Calculated properties

- bare buckled-dimer Si(100)-p(2×2) vs a-Al$_2$O$_3$ (7.2 OH/nm²), initial uptake of SiH4 with no inhibitor, precursor at 10 Pa: transition-state theory on rev-vdW-DF2//r²SCAN+rVV10 (no better than guessing on published processes) (remark: this method missed its lab check on sticking probabilities; first steps on ideal surfaces, not a film's selectivity; one patch of a glass that a learned potential made; the limits are for a further step that takes 1 s or no time; the slab has a lower form; this approach missed its lab check on selectivity; uptake on Al2O3 is rough) lower bound on log10 of the uptake rate on bare silicon relative to Al$_2$O$_3$ at 600 °C 1.2, upper limit on the base-10 logarithm of the ratio of precursor uptake rates on bare silicon versus Al$_2$O$_3$ at 600 °C 2.7